According to r2SCAN+rVV10, 4H-SiC(000-1) with one H per top C atom, after an uptake of 6.1 HCl nm⁻² (surface unit cell of 0.98 nm²) (remark: a rebuilt layer, which a real surface needn't reach; on the hexagonally stacked one of this polytype's two terraces; this method missed its lab check on level shifts) has a ΔV_vac relative to the unmodified surface, referenced to the bulk-like potential in the slab interior of 1.45 eV.
According to rev-vdW-DF2//r2SCAN+rVV10, α-quartz SiO2(10-10) with 7.6 vicinal silanols per nm², after replacing 7.6 OH per nm² by Cl (surface unit cell of 1.31 nm²) has a ΔV_vac relative to the unmodified surface, referenced to the bulk-like potential in the slab interior of 0.24 eV.